Calculated properties

Crystal  Space group  Case  measured  Functional  Remark  Result
tetragonal perovskite BTO  -  vanadium dopant on a Ba site  -  DFT-HSE06  the perfect host is probably unstable at 0 K; less sure for a partly filled d or f shell; the host's gap is unsure; this method missed its lab check  transition level (3+/+) above Ev 1.78 eV; transition level (3+/+) below Ec 1.56 eV; donor level (+/0) above Ev 3.19 eV; donor ionization energy (+/0) 0.15 eV
aluminum nitride  -  nearest-neighbor Si_Al–Sc_Al pair, in its lowest form at each charge  -  DFT-r2SCAN  not checked against measurements  donor level (+/0) above Ev 4.50 eV; pressure dependence of the (+1/0) level above EV, d(ET − EV)/dP 13 meV/GPa; pressure coefficient of the depth of the (+1/0) charge transition level below the conduction band edge 29 meV/GPa
β-silicon nitride  -  nearest-neighbor C_Si–B_Si pair, net spin 1 μB at charge 0 and 0 μB at charge -1, in a metastable form at charge -1  -  HISS  the pair isn't bound at some charges; this method missed its lab check  acceptor ionization energy (0/−) 2.20 eV; acceptor level (0/−) below Ec 4.43 eV
3R-MoS2  R3m  Sc on Mo's site  -  DD-RSH-CAM  less sure for a partly filled d or f shell; a charge may not be stable; this method missed its lab check  triple acceptor level (2−/3−) above Ev 1.23 eV; triple acceptor level (2−/3−) below Ec 0.09 eV
LiNbO3-type lithium tantalate  -  Pdᵢ center  -  DFT-HSE06  a lower state may be missing; less sure for a partly filled d or f shell; a charge may not be stable; the host's gap is unsure; the guest may have taken a host atom's site; this method missed its lab check  transition level (4+/3+) above Ev 2.29 eV; transition level (4+/3+) below Ec 3.14 eV; triple donor level (3+/2+) above Ev 2.32 eV; triple donor level (3+/2+) below Ec 3.11 eV
4H-silicon carbide  P6₃mc  nearest-neighbor Ga_Si–C_Si pair, in its lowest form at each charge  -  DFT-r2SCAN  its two charges lie on unlike sites or axes; not checked against measurements  acceptor ionization energy (0/−) 0.30 eV; pressure dependence of the (0/-1) level above EV, d(ET − EV)/dP 2 meV/GPa; pressure coefficient of the depth of the (0/-1) charge transition level below the conduction band edge 1 meV/GPa
monoclinic HfO2  P21/c  F on O's site next to Lu on Hf's site, in its lowest form at each charge  -  DD-r2SCAN  not checked against measurements  acceptor ionization energy (0/−) 6.20 eV; pressure dependence of the (0/-1) level above EV, d(ET − EV)/dP 24 meV/GPa; pressure coefficient of the depth of the (0/-1) charge transition level below the conduction band edge -16 meV/GPa
single Co adatom on a freestanding 1T-HfS₂ monolayer  -  -  -  DFT-HSE06  a shallow level, mostly set by the cell's size; depends on the cell's size; such values missed their lab check  donor level (+/0) above Ev 1.89 eV; donor ionization energy (+/0) 0.29 eV; Fermi-level position of the +1/0 charge-state transition, with the vacuum level as zero -5.17 eV
Ge4SeS3  P-1  Au on Ge's site, an ordered alloy, on the 2i site with 2 S + 1 Se neighbours at a mean 2.48 Å  -  DD-RSH-CAM  spin-orbit coupling matters here, and is left out; less sure for a partly filled d or f shell; this method missed its lab check  transition level (−/3−) above Ev 1.25 eV; transition level (−/3−) below Ec 0.33 eV
ferroelectric LN  R3c  Sc_Nb center  -  DFT-HSE06  less sure for a partly filled d or f shell; the carriers may be the host's own; a charge may not be stable; the host's gap is unsure  transition level (4+/2+) above Ev 0.82 eV; transition level (4+/2+) below Ec 4.31 eV
wurtzite GaN  P63mc  Li on Ga's site next to interstitial F, net spin 0 μB at charge -1 and 1 μB at charge -2  -  HISS  this method missed its lab check  double acceptor level (−/2−) above Ev 2.46 eV; double acceptor level (−/2−) below Ec 1.60 eV
monoclinic As2Se3  P21/c  interstitial O  -  DD-RSH-CAM  a lower state may be missing; the guest may have taken a host atom's site; this method missed its lab check  transition level (2+/0) above Ev 0.44 eV; transition level (2+/0) below Ec 1.72 eV
diamond cubic Si  Fd-3m  Zn on Si's site next to interstitial F, net spin 1 μB at charge 0 and 0 μB at charge -1  -  HISS  this method missed its lab check  acceptor ionization energy (0/−) 0.61 eV; acceptor level (0/−) below Ec 0.81 eV
quartz (silicon dioxide)  P3₂21  nearest-neighbor Cuᵢ–Ga_Si pair, in its lowest form at each charge  -  DFT-r2SCAN  not checked against measurements  donor level (+/0) above Ev 1.95 eV; pressure dependence of the (+1/0) level above EV, d(ET − EV)/dP 35 meV/GPa; pressure coefficient of the depth of the (+1/0) charge transition level below the conduction band edge 58 meV/GPa
tin ad-atom on a free-standing InSe sheet one layer thick  -  -  -  r2SCAN+rVV10+SOC  such values missed their lab check  double donor level (2+/+) above Ev 0.27 eV; double donor level (2+/+) below Ec 1.78 eV; Fermi-level position of the +2/+1 charge-state transition, with the vacuum level as zero -5.97 eV; donor level (+/0) above Ev 1.25 eV; donor ionization energy (+/0) 0.79 eV; Fermi-level position of the +1/0 charge-state transition, with the vacuum level as zero -4.99 eV
HfZrO4  Pc  S on O's site, on the O site with 2 Hf + 2 Zr neighbours at a mean 2.19 Å, net spin 1 μB at charge +5 and 0 μB at charge +4, in a metastable form at charge +4  -  DFT-HSE06  it has rearranged away from the named sites; one charge is never the lowest (negative U); an unsure charge correction; a lower structure may be missing  transition level (5+/4+) above Ev 1.05 eV; transition level (5+/4+) below Ec 4.57 eV
Al₃InP₄  P4̄3m  Ge_Al center, an ordered alloy  -  DD-RSH-CAM  a lower state may be missing; this method missed its lab check  donor level (+/0) above Ev 2.21 eV; donor ionization energy (+/0) 0.34 eV
germanium  -  Ag_Ge center, in its lowest form at each charge  Ge (Fd-3m): defect level above the valence band = 0.13 eV (for Ag, acceptor, first level)  DFT-HSE06  the spin is unsure  acceptor ionization energy (0/−) 0.32 eV; pressure dependence of the (0/-1) level above EV, d(ET − EV)/dP -6 meV/GPa; pressure coefficient of the depth of the (0/-1) charge transition level below the conduction band edge 57 meV/GPa
rhombohedral yttrium oxyfluoride  R3̄m  P_O center  -  r2SCAN with HSE06 band edges  an unsure finite-size correction; the host's gap may be too narrow; this method missed its lab check  transition level (7+/5+) above Ev 2.50 eV; transition level (7+/5+) below Ec 4.14 eV
zinc-blende ZnS  F-43m  Pb on Zn's site, net spin 1 μB at charge +1 and 0 μB at charge 0  -  HISS  this method missed its lab check  donor level (+/0) above Ev 1.40 eV; donor ionization energy (+/0) 2.52 eV
interstitial Ag atom in organosilicate glass (SiCOH) with a single methyl group per Si  -  mean over cells' lowest sites  -  DD-PBE0 on r2SCAN geometries  not checked against measurements; the glass is a bond-switching model; this method may prefer other sites  double donor level (2+/+) above Ev 0.30 eV
Al₂SbAs  P4̄m2  Agᵢ center, an ordered alloy  -  HSE06 + a hydrogenic model with r2SCAN's band mass  a lower state may be missing; spin-orbit coupling matters here, and is left out; less sure for a partly filled d or f shell; this method missed its lab check  donor level (+/0) above Ev 1.32 eV; donor ionization energy (+/0) 0.02 eV
indium(III) phosphide  -  Bi_In center, in its lowest form at each charge  -  DFT-HSE06  -  double donor level (2+/+) above Ev 0.28 eV; pressure dependence of the (+2/+1) level above EV, d(ET − EV)/dP 7 meV/GPa; pressure coefficient of the depth of the (+2/+1) charge transition level below the conduction band edge 81 meV/GPa
zinc telluride  -  Mo_Zn center  -  DFT-HSE06  spin-orbit coupling matters here, and is left out; less sure for a partly filled d or f shell; a charge may not be stable  double donor level (2+/+) above Ev 0.22 eV; double donor level (2+/+) below Ec 2.10 eV